RPBE//rev-vdW-DF2 gives the reaction Si2H6* → SiH3SiH2* + H* on Rh(111) precovered with 1.3 hfac per nm² (1.57 nm² cell, hfac: hexafluoroacetylacetonate) (remark: no saddle was found on the path; further bonds break past the saddle; the top lies below the separated reactants or products) a highest energy on the proposed pathway, referenced to products adsorbed on separate slabs of 2.24 eV and an apparent barrier along the proposed path, referenced to the gas-phase reactant of 0.11 eV.

RPBE//rev-vdW-DF2 predicts that the reaction Si3H8* → SiH3SiH2* + SiH3* on Si-terminated MnP-type RhSi(011) (axes b < a < c) precovered with 4.4 CH2CHCH2 per nm² (1.58 nm² cell) (remark: the layer rearranges into a higher form than its reference, and a lower one may exist; no saddle, and the path may rise further) has a highest energy on the proposed pathway, referenced to products adsorbed on separate slabs of 2.79 eV.

RPBE//rev-vdW-DF2 gives Si3H8* → SiH3SiH2SiH2* + H* on Br-precovered, Si-terminated NbSi2(10-12) (6.5 Br/nm²) (periodic surface cell of 1.53 square nanometres) (remark: the surface itself rearranges; an adsorbed state may be short-lived; the layer rearranges into a higher form than its reference, and a lower one may exist; the barrier may be far too high, as the top wasn't joined to the reactant; getting through the layer probably has a higher barrier; no saddle, as the path falls straight to the products) a highest energy on the proposed pathway, referenced to products adsorbed on separate slabs of 0.49 eV.